[B3LYP-D4/C-PCM with 12 explicit outer waters] aqueous [Cu(NO3)3(H2O)]²⁻, tetrahedral, singlet, ligand bound by 3 O; ligand, in any protonation state: nitrate: Cu–O(ligand) distance (mean) = 2.134 Å, d_avg(Cu–OH₂) = 2.127 Å, H-bond count with outer waters (solute as donor) = 2, total number of HBs accepted from the outer solvating waters = 8